Calculated properties

| compound | case | functional | remark | result |
|---|---|---|---|---|
| amorphous In-Ga-Zn oxide (In:Ga:Zn = 2:1:2) | O atom (bonded to 2 In and 2 Zn at 2.01 to 2.28 Å), defect-free, quenched sample 1 | LAK on r²SCAN geometries | such values missed their lab check; a learned potential made the glass | ¹⁷O NMR quadrupolar coupling parameter C_Q 3.46 MHz |
| a-Ga-Zn-O (cation ratio Ga:Zn = 1:2) | O atom (bonded to 1 Ga and 2 Zn at 1.82 to 1.94 Å), defect-free, melt-quenched sample 1 | r2SCAN | such values missed their lab check; a learned potential made the glass; the sign means little, as η is near 1 | ¹⁷O NMR quadrupolar coupling parameter C_Q -4.92 MHz; asymmetry parameter η of the electric field gradient tensor 0.91 |
| amorphous InGaZnO4 of low density (5.24 g/cm³) | O atom (bonded to 1 In and 2 Ga; 2.73 Å from the defect) at interstitial H (charge -1; as a hydroxyl; nearest metals Zn at 2.4 Å, In at 2.6 Å, In at 3.0 Å, Ga at 3.2 Å and Ga at 3.2 Å) | LAK on r²SCAN geometries | such values missed their lab check; a learned potential made the glass; metals trap two of the electrons, and in HSE06 such forms are almost never as stable as charge +1; includes a lasting rearrangement of the glass | ¹⁷O NMR quadrupolar coupling parameter C_Q 3.51 MHz |
| amorphous multicomponent oxide with In, Ga and Zn cations in a mole ratio of 4:2:3 | O atom (bonded to 1 In and 2 Ga; 2.80 Å from the defect) at interstitial H (charge -1; as H on metal; nearest metals In at 1.8 Å, Ga at 2.3 Å, Ga at 2.7 Å, Zn at 2.8 Å and Zn at 3.0 Å) | HSE06 on r²SCAN geometries | such values missed their lab check; a learned potential made the glass; usually not the lowest form at this charge | ¹⁷O NMR quadrupolar coupling parameter C_Q 4.96 MHz |
| a-In-Ga-O (cation ratio In:Ga = 1:2) | O atom (bonded to 2 In and 1 Ga; 2.55 Å from the defect) at interstitial H (charge -1; as H on metal; nearest metals Ga at 1.5 Å, Ga at 2.1 Å, In at 2.8 Å, Ga at 2.8 Å and In at 2.9 Å) | r2SCAN | such values missed their lab check; a learned potential made the glass; usually not the lowest form at this charge | ¹⁷O NMR quadrupolar coupling parameter C_Q 5.44 MHz; asymmetry parameter η of the electric field gradient tensor 0.50 |
| amorphous In-Ga-Zn oxide (In:Ga:Zn = 2:2:1) | O atom (bonded to 2 In and 2 Ga at 2.09 to 2.25 Å), defect-free, quenched sample 7 | r2SCAN | such values missed their lab check; a learned potential made the glass | ¹⁷O NMR quadrupolar coupling parameter C_Q 3.02 MHz; asymmetry parameter η of the electric field gradient tensor 0.21 |
| amorphous multicomponent oxide with In, Ga and Zn cations in a mole ratio of 1:4:1 | O atom (bonded to 1 In and 2 Ga; to 1 In and 3 Ga without the defect; 3.29 Å from the defect) at interstitial H (charge +1; as a hydroxyl; nearest metals Ga at 2.4 Å, Ga at 2.5 Å, Ga at 2.6 Å, Ga at 2.6 Å and In at 2.7 Å) | LAK on r²SCAN geometries | such values missed their lab check; a learned potential made the glass | ¹⁷O NMR quadrupolar coupling parameter C_Q 2.11 MHz |
| a-Ga-Zn-O (cation ratio Ga:Zn = 1:5) | O atom (bonded to 4 Zn; 3.70 Å from the defect) (the lower in coupling of 2 such) at interstitial H (charge -1; as a hydroxyl; nearest metals Zn at 2.3 Å, Zn at 2.4 Å, Ga at 2.5 Å, Zn at 2.5 Å and Zn at 2.6 Å) | HSE06 on r²SCAN geometries | such values missed their lab check; a learned potential made the glass; it may ionize in a larger cell; metals trap two of the electrons, and in HSE06 such forms are almost never as stable as charge +1; includes a lasting rearrangement of the glass | ¹⁷O NMR quadrupolar coupling parameter C_Q -2.42 MHz |
| amorphous In-Ga-Zn oxide (In:Ga:Zn = 2:1:1) | O atom (bonded to 3 In and 1 Ga at 1.89 to 2.24 Å), defect-free, quenched sample 5 | r²SCAN with semicore states | such values missed their lab check; a learned potential made the glass | ¹⁷O NMR quadrupolar coupling parameter C_Q -3.31 MHz |
| a-In-Zn-O (cation ratio In:Zn = 1:5) | O atom (bonded to 1 In and 3 Zn at 1.97 to 2.17 Å), defect-free, melt-quenched sample 1 | r2SCAN | such values missed their lab check; a learned potential made the glass | ¹⁷O NMR quadrupolar coupling parameter C_Q -1.76 MHz; asymmetry parameter η of the electric field gradient tensor 0.70 |
| Ga2O3 (amorphous) | O atom (neighbours Ga at 1.83 Å (which has 4 O), Ga at 1.93 Å (4 O), Ga at 2.02 Å (5 O); 2.38 Å from the defect) at an O vacancy (charge 0; the missing O was bonded to 4 Ga; nearest metals Ga at 1.4 Å, Ga at 2.0 Å, Ga at 2.1 Å, Ga at 2.2 Å and Ga at 3.4 Å) | LAK on r²SCAN geometries | such values missed their lab check; a learned potential made the glass | ¹⁷O NMR quadrupolar coupling parameter C_Q 6.06 MHz; asymmetry parameter η of the electric field gradient tensor 0.30 |
| amorphous multicomponent oxide with In, Ga and Zn cations in a mole ratio of 1:3:2 | O atom (bonded to 1 In, 1 Ga and 2 Zn at 1.82 to 2.32 Å), defect-free, melt-quenched sample 4 | r2SCAN | such values missed their lab check; a learned potential made the glass; the sign means little, as η is near 1 | ¹⁷O NMR quadrupolar coupling parameter C_Q 3.09 MHz; asymmetry parameter η of the electric field gradient tensor 0.93 |
| a-In-Zn-O (cation ratio In:Zn = 1:3) | O atom (bonded to 4 Zn; 3.25 Å from the defect) at interstitial H (charge -1; as a hydroxyl; nearest metals Zn at 2.2 Å, Zn at 2.4 Å, Zn at 2.4 Å, Zn at 2.4 Å and Zn at 2.4 Å) | HSE06 on r²SCAN geometries | such values missed their lab check; a learned potential made the glass; it may ionize in a larger cell; metals trap two of the electrons, and in HSE06 such forms are almost never as stable as charge +1 | ¹⁷O NMR quadrupolar coupling parameter C_Q 2.03 MHz |
| a-In-Ga-O (cation ratio In:Ga = 1:1) | O atom (bonded to 3 In and 1 Ga; 3.24 Å from the defect) at an O vacancy holding one H (charge -1; as H on metal; the missing O was bonded to 3 In; nearest metals In at 1.7 Å, In at 1.9 Å, In at 2.4 Å, Ga at 3.4 Å and In at 3.4 Å) | LAK on r²SCAN geometries | such values missed their lab check; a learned potential made the glass; metals trap two of the electrons, and in HSE06 such forms are almost never as stable as charge +1 | ¹⁷O NMR quadrupolar coupling parameter C_Q 1.20 MHz |
| amorphous multicomponent oxide with In, Ga and Zn cations in a mole ratio of 5:1:3 | O atom (bonded to 3 In; 2.97 Å from the defect) at an O vacancy (charge +2; the missing O was bonded to 3 In and 1 Zn; nearest metals In at 2.3 Å, In at 2.3 Å, Zn at 2.6 Å, In at 2.6 Å and In at 3.7 Å) | r2SCAN | such values missed their lab check; a learned potential made the glass | ¹⁷O NMR quadrupolar coupling parameter C_Q 5.20 MHz; asymmetry parameter η of the electric field gradient tensor 0.59 |
| amorphous multicomponent oxide with In, Ga and Zn cations in a mole ratio of 5:1:6 | O atom (bonded to 2 In and 2 Zn; 3.08 Å from the defect) at interstitial H (charge +1; as a hydroxyl; nearest metals Zn at 2.4 Å, Zn at 2.6 Å, In at 2.7 Å, In at 2.9 Å and Zn at 3.0 Å) | HSE06 on r²SCAN geometries | such values missed their lab check; a learned potential made the glass | ¹⁷O NMR quadrupolar coupling parameter C_Q -0.37 MHz |
| amorphous multicomponent oxide with In, Ga and Zn cations in a mole ratio of 1:2:1 | O atom (bonded to 1 In, 1 Ga and 2 Zn at 1.82 to 2.30 Å), defect-free, melt-quenched sample 2 | HSE06 on r²SCAN geometries | such values missed their lab check; a learned potential made the glass | ¹⁷O NMR quadrupolar coupling parameter C_Q -3.67 MHz |
| a-In-Ga-O (cation ratio In:Ga = 2:1) | O atom (bonded to 1 In and 2 Ga at 1.86 to 2.05 Å), defect-free, melt-quenched sample 2 | HSE06 on r²SCAN geometries | such values missed their lab check; a learned potential made the glass | ¹⁷O NMR quadrupolar coupling parameter C_Q 5.79 MHz |
| amorphous multicomponent oxide with In, Ga and Zn cations in a mole ratio of 10:1:1 | O atom (bonded to 4 In at 2.21 to 2.23 Å), defect-free, melt-quenched sample 4 | LAK on r²SCAN geometries | such values missed their lab check; a learned potential made the glass | ¹⁷O NMR quadrupolar coupling parameter C_Q 2.45 MHz |
| amorphous In-Ga-Zn oxide (In:Ga:Zn = 3:1:1) | O atom (bonded to 2 In and 1 Ga at 1.83 to 2.13 Å), defect-free, quenched sample 1 | r²SCAN with semicore states | such values missed their lab check; a learned potential made the glass | ¹⁷O NMR quadrupolar coupling parameter C_Q 5.16 MHz |
| amorphous In-Ga-Zn oxide (In:Ga:Zn = 2:1:3) | O atom (bonded to 2 In and 2 Zn; 3.35 Å from the defect) at interstitial H (charge -1; as H on metal; nearest metals Ga at 1.6 Å, Ga at 2.0 Å, Zn at 2.6 Å, Zn at 3.1 Å and In at 3.3 Å) | HSE06 on r²SCAN geometries | such values missed their lab check; a learned potential made the glass; usually not the lowest form at this charge | ¹⁷O NMR quadrupolar coupling parameter C_Q -3.61 MHz |
| amorphous multicomponent oxide with In, Ga and Zn cations in a mole ratio of 1:3:6 | O atom (bonded to 1 Ga and 2 Zn; 3.90 Å from the defect) at an O vacancy holding one H (charge +1; as H on metal; the missing O was bonded to 2 Ga and 1 Zn; nearest metals Ga at 1.8 Å, Zn at 2.3 Å, Ga at 2.3 Å, Zn at 3.1 Å and Ga at 3.1 Å) | r2SCAN | such values missed their lab check; a learned potential made the glass; the sign means little, as η is near 1 | ¹⁷O NMR quadrupolar coupling parameter C_Q -4.47 MHz; asymmetry parameter η of the electric field gradient tensor 0.95 |
| amorphous multicomponent oxide with In, Ga and Zn cations in a mole ratio of 3:1:2 | O atom (bonded to 3 In and 1 Zn; 2.78 Å from the defect) at interstitial H (charge -1; as H on metal; nearest metals In at 1.8 Å, Zn at 1.8 Å, In at 2.8 Å, Zn at 2.8 Å and Zn at 3.0 Å) | HSE06 on r²SCAN geometries | such values missed their lab check; a learned potential made the glass; usually not the lowest form at this charge; includes a lasting rearrangement of the glass | ¹⁷O NMR quadrupolar coupling parameter C_Q 3.77 MHz |
| amorphous In-Ga oxide (In:Ga = 1:5) | O atom (bonded to 1 In and 2 Ga; 3.71 Å from the defect) at an O vacancy (charge +2; the missing O was bonded to 1 In and 3 Ga; nearest metals In at 2.0 Å, Ga at 2.2 Å, Ga at 2.4 Å, Ga at 2.8 Å and Ga at 3.3 Å) | LAK on r²SCAN geometries | such values missed their lab check; a learned potential made the glass; includes a lasting rearrangement of the glass | ¹⁷O NMR quadrupolar coupling parameter C_Q 4.84 MHz |